Calculated properties

r2SCAN+rVV10 predicts that Cd<sub>2</sub>TeSe (R3m) has a B<sub>0</sub> of 47 GPa.

r²SCAN gives RhPS (210) (P2<sub>1</sub>3) a surface energy per unit area of 1.7 J/m^2.